{"compound": "titanium–CH3CH(CH3)O fragment on the Al-terminated Al3Ti(110) surface", "method": "rev-vdW-DF2", "Bader charge on the adsorbate (net) [e]": 0.61, "work function shift on adsorption at 1 adsorbate per 1.4 nm² [eV]": -0.32, "highest unscaled harmonic adsorbate frequency ω_max [cm^-1]": 3023}